gallium nitride was studied in PBE+D3, where its hole mass (harmonic mean over directions) equals 0.417 m_e. When it is measured, the hole mass is 0.6 m_e (300 K).
NaSb in P21/c (+1.5% uniaxial strain along [100]) was studied in DFT (PBE), where its mean electron mass equals 0.24 electron masses.
Within rVV10, 1T-palladium diselenide (remark: doubtful) is found to have a mean Fermi velocity of 4.951 10⁵ m/s.
ordered Al0.75In0.25N in P-43m, cubic (P = 3 GPa) was studied in PET-MAD-S 1.6 (machine-learned potential), where its lowest optical phonon at the zone centre (negative if imaginary) equals 207.1 cm⁻¹.